Computed values

According to PBEsol on r2SCAN geometries, Re diffusion via vacancies in PtAl₂ (Fm-3m) (Al-site substitutional–vacancy pair, vacancy also on the Al site) (remark: a structure wasn't relaxed in its final electronic state) has a magnetic moment of Re (at the transition state) of 0 μB.